When AlGa₅N₆ (Cmmm) (ε_biax = +1% in the (001) plane) is calculated with GFN1-xTB (tight binding), the volume is 11.0 Å³ per atom.